AuAl5Te8 (space group P-42m)
functional: r2SCAN+rVV10
root-mean-square displacement of Au along one axis at 298 K: 0.187 Å
root-mean-square displacement of Al along one axis at 298 K: 0.114 Å
root-mean-square displacement of Te along one axis at 298 K: 0.115 Å

In2(CN2)3 (space group No. 167)
functional: DFT (r2SCAN)
root-mean-square displacement of In along one axis at 298 K: 0.085 Å
root-mean-square displacement of C along one axis at 298 K: 0.095 Å
root-mean-square displacement of N along one axis at 298 K: 0.109 Å

Sr2NdSbO6 (space group No. 14)
functional: DFT (r2SCAN)
root-mean-square displacement of Sr along one axis at 298 K: 0.089 Å
root-mean-square displacement of Nd along one axis at 298 K: 0.067 Å
root-mean-square displacement of Sb along one axis at 298 K: 0.055 Å
root-mean-square displacement of O along one axis at 298 K: 0.094 Å

CaZnOS (space group P63mc)
functional: DFT (r2SCAN)
root-mean-square displacement of Ca along one axis at 298 K: 0.096 Å
root-mean-square displacement of Zn along one axis at 298 K: 0.098 Å
root-mean-square displacement of O along one axis at 298 K: 0.092 Å
root-mean-square displacement of S along one axis at 298 K: 0.090 Å

Ca2SnIrO6 (space group P21/c)
functional: DFT (r2SCAN)
root-mean-square displacement of Ca along one axis at 298 K: 0.080 Å
root-mean-square displacement of Sn along one axis at 298 K: 0.056 Å
root-mean-square displacement of Ir along one axis at 298 K: 0.051 Å
root-mean-square displacement of O along one axis at 298 K: 0.081 Å

BaMn(PO4)2 (space group No. 147)
functional: r2SCAN+U
root-mean-square displacement of Ba along one axis at 298 K: 0.092 Å
root-mean-square displacement of Mn along one axis at 298 K: 0.061 Å
root-mean-square displacement of P along one axis at 298 K: 0.065 Å
root-mean-square displacement of O along one axis at 298 K: 0.089 Å

Sc3C4 (space group P4/mnc)
functional: DFT (r2SCAN)
root-mean-square displacement of Sc along one axis at 298 K: 0.064 Å
root-mean-square displacement of C along one axis at 298 K: 0.076 Å

Ag2FeF5 (space group No. 71)
functional: r2SCAN+U
root-mean-square displacement of Ag along one axis at 298 K: 0.131 Å
root-mean-square displacement of Fe along one axis at 298 K: 0.095 Å
root-mean-square displacement of F along one axis at 298 K: 0.145 Å

CeRu4P12 (space group No. 204)
functional: DFT (r2SCAN)
root-mean-square displacement of Ce along one axis at 298 K: 0.088 Å
root-mean-square displacement of Ru along one axis at 298 K: 0.048 Å
root-mean-square displacement of P along one axis at 298 K: 0.060 Å

Cu3Sn (space group No. 194)
functional: DFT (r2SCAN)
root-mean-square displacement of Cu along one axis at 298 K: 0.106 Å
root-mean-square displacement of Sn along one axis at 298 K: 0.086 Å

SrMn2P2 (space group I4/mmm)
functional: DFT (r2SCAN)
root-mean-square displacement of Sr along one axis at 298 K: 0.114 Å
root-mean-square displacement of Mn along one axis at 298 K: 0.092 Å
root-mean-square displacement of P along one axis at 298 K: 0.093 Å

RbGd3F10 (space group No. 186)
functional: DFT (r2SCAN)
root-mean-square displacement of Rb along one axis at 298 K: 0.141 Å
root-mean-square displacement of Gd along one axis at 298 K: 0.073 Å
root-mean-square displacement of F along one axis at 298 K: 0.113 Å

Ba3AlP3 (space group No. 64)
functional: r2SCAN+rVV10
root-mean-square displacement of Ba along one axis at 298 K: 0.113 Å
root-mean-square displacement of Al along one axis at 298 K: 0.099 Å
root-mean-square displacement of P along one axis at 298 K: 0.111 Å

Sr6CdSn(BO3)6 (space group No. 148)
functional: DFT (r2SCAN)
root-mean-square displacement of Sr along one axis at 298 K: 0.089 Å
root-mean-square displacement of Cd along one axis at 298 K: 0.084 Å
root-mean-square displacement of Sn along one axis at 298 K: 0.065 Å
root-mean-square displacement of B along one axis at 298 K: 0.080 Å
root-mean-square displacement of O along one axis at 298 K: 0.094 Å

Mn2AlCr3Se8 (space group No. 166)
functional: DFT (r2SCAN)
root-mean-square displacement of Mn along one axis at 298 K: 0.097 Å
root-mean-square displacement of Al along one axis at 298 K: 0.096 Å
root-mean-square displacement of Cr along one axis at 298 K: 0.083 Å
root-mean-square displacement of Se along one axis at 298 K: 0.088 Å

Er2CuB4O10 (space group No. 14)
functional: DFT (r2SCAN)
root-mean-square displacement of Er along one axis at 298 K: 0.058 Å
root-mean-square displacement of Cu along one axis at 298 K: 0.067 Å
root-mean-square displacement of B along one axis at 298 K: 0.059 Å
root-mean-square displacement of O along one axis at 298 K: 0.065 Å

Be3P2 (space group No. 137)
functional: DFT (r2SCAN)
root-mean-square displacement of Be along one axis at 298 K: 0.095 Å
root-mean-square displacement of P along one axis at 298 K: 0.077 Å

Ca6TiO8 (space group No. 225)
functional: DFT (r2SCAN)
root-mean-square displacement of Ca along one axis at 298 K: 0.074 Å
root-mean-square displacement of Ti along one axis at 298 K: 0.062 Å
root-mean-square displacement of O along one axis at 298 K: 0.074 Å

MoO2 (space group R3m)
functional: r2SCAN+U+rVV10
root-mean-square displacement of Mo along one axis at 298 K: 0.056 Å
root-mean-square displacement of O along one axis at 298 K: 0.070 Å

Ba4Co6F19 (space group No. 5)
functional: r2SCAN+U
root-mean-square displacement of Ba along one axis at 298 K: 0.092 Å
root-mean-square displacement of Co along one axis at 298 K: 0.091 Å
root-mean-square displacement of F along one axis at 298 K: 0.111 Å

BaPd(PO4)2 (space group R-3)
functional: DFT (r2SCAN)
root-mean-square displacement of Ba along one axis at 298 K: 0.099 Å
root-mean-square displacement of Pd along one axis at 298 K: 0.060 Å
root-mean-square displacement of P along one axis at 298 K: 0.067 Å
root-mean-square displacement of O along one axis at 298 K: 0.091 Å

BaTiO3 (space group No. 11)
functional: DFT (r2SCAN)
root-mean-square displacement of Ba along one axis at 298 K: 0.105 Å
root-mean-square displacement of Ti along one axis at 298 K: 0.092 Å
root-mean-square displacement of O along one axis at 298 K: 0.130 Å

CaAg2V4O12 (space group No. 125)
functional: DFT (r2SCAN)
root-mean-square displacement of Ag along one axis at 298 K: 0.119 Å
root-mean-square displacement of Ca along one axis at 298 K: 0.093 Å
root-mean-square displacement of V along one axis at 298 K: 0.088 Å
root-mean-square displacement of O along one axis at 298 K: 0.113 Å

LaMg2ZnP3 (space group No. 194)
functional: DFT (r2SCAN)
root-mean-square displacement of La along one axis at 298 K: 0.080 Å
root-mean-square displacement of Mg along one axis at 298 K: 0.097 Å
root-mean-square displacement of Zn along one axis at 298 K: 0.123 Å
root-mean-square displacement of P along one axis at 298 K: 0.087 Å

BaAl2Se2S2 (space group No. 66)
functional: r2SCAN+rVV10
root-mean-square displacement of Ba along one axis at 298 K: 0.117 Å
root-mean-square displacement of Al along one axis at 298 K: 0.104 Å
root-mean-square displacement of Se along one axis at 298 K: 0.109 Å
root-mean-square displacement of S along one axis at 298 K: 0.109 Å

thiospinel ZnCo2S4
functional: DFT (r2SCAN)
root-mean-square displacement of Zn along one axis at 298 K: 0.082 Å
root-mean-square displacement of Co along one axis at 298 K: 0.061 Å
root-mean-square displacement of S along one axis at 298 K: 0.069 Å

RuSi2 (space group No. 64)
functional: DFT (r2SCAN)
root-mean-square displacement of Ru along one axis at 298 K: 0.049 Å
root-mean-square displacement of Si along one axis at 298 K: 0.061 Å

Rb2BiMoO4(PO4) (space group No. 73)
functional: DFT (r2SCAN)
root-mean-square displacement of Rb along one axis at 298 K: 0.148 Å
root-mean-square displacement of Bi along one axis at 298 K: 0.093 Å
root-mean-square displacement of Mo along one axis at 298 K: 0.112 Å
root-mean-square displacement of P along one axis at 298 K: 0.091 Å
root-mean-square displacement of O along one axis at 298 K: 0.138 Å

Hg3BeTe4 (space group No. 215)
functional: r2SCAN+rVV10
root-mean-square displacement of Hg along one axis at 298 K: 0.180 Å
root-mean-square displacement of Be along one axis at 298 K: 0.132 Å
root-mean-square displacement of Te along one axis at 298 K: 0.131 Å

RbAuI3 (space group C2/m)
functional: r2SCAN+rVV10
root-mean-square displacement of Rb along one axis at 298 K: 0.235 Å
root-mean-square displacement of Au along one axis at 298 K: 0.158 Å
root-mean-square displacement of I along one axis at 298 K: 0.194 Å

BaLu2O4 (space group No. 63)
functional: DFT (r2SCAN)
root-mean-square displacement of Ba along one axis at 298 K: 0.078 Å
root-mean-square displacement of Lu along one axis at 298 K: 0.068 Å
root-mean-square displacement of O along one axis at 298 K: 0.080 Å

CuAsO4 (space group No. 12)
functional: r2SCAN+rVV10
root-mean-square displacement of Cu along one axis at 298 K: 0.080 Å
root-mean-square displacement of As along one axis at 298 K: 0.069 Å
root-mean-square displacement of O along one axis at 298 K: 0.083 Å